DFT results

ordered Hg0.75Cd0.25 (Fm-3m, no. 225)
functional: r2SCAN
atomic volume: 25 Å^3/atom

VRu2Si2 (C2/m)
functional: PBE
density ρ: 7.56 g/cc
E_compound − E_competing phases: 253 meV/atom
cohesive energy (E_coh): 5.96 eV per atom
electronic density of states at the Fermi level N(E_F): 1.01 per eV per atom